With PBE0@PBE, we obtain for trigonal Al4GaInAs6 (space group P3m1, #156) a calculated band gap E$_{g}$ of 2.09 eV.
Calculations on Ca$_{4}$Ni$_{9}$O$_{17}$ (space group C2, #5) with DFT (r2SCAN) yield a max. atomic spin moment m$_{s}$ of 1.880 μ_B.
Calculations on an atomically thin sheet of PbSe (uniaxial strain ε$_{yy}$ = +0.5%, y in-plane and ⊥ shortest lattice vector) with rVV10 yield a conduction-band effective mass of 0.13 mₑ.
Calculations on CdZn$_{2}$Te$_{3}$ (space group C222, #21) with DFT-PBEsol yield a V/N of 26.6 Å^3/atom.